[r²SCAN+rVV10 with HSE06 band edges] I-4 Ti3Ge(100) on Pmc21 AlInN2(010) [wurtzite (10-10)] (remark: this method failed a lab check: a barrier's change between two metals on one substrate): Φ_Bn = 0.67 eV, Φ_Bp = 1.84 eV
[r²SCAN+rVV10 with HSE06 band edges] GeS(100) [Pnma]/CaMg2N2(10-11) [P-3m1] junction: band offset VBM(GeS) − VBM(CaMg2N2) = 0.27 eV, band offset CBM(GeS) − CBM(CaMg2N2) = -1.34 eV
[r²SCAN with HSE06 band edges] Co2Si/H-terminated diamond(110) metal-semiconductor junction (remark: this method failed its lab check): Φ_Bn = 4.87 eV, Φ_Bp = 0.42 eV
[r²SCAN+rVV10] CuBr(110) [F-43m]/GaAs(110) [F-43m] junction (remark: not checked against measurements): band offset VBM(CuBr) − VBM(GaAs) = 0.20 eV, band offset CBM(CuBr) − CBM(GaAs) = 0.15 eV [expt.: the interface of GaAs with CuBr: valence band offset = 0.85 eV (GaAs's edge is the higher, photoemission), conduction band offset = 0.74 eV (CuBr's edge is the higher, photoemission)]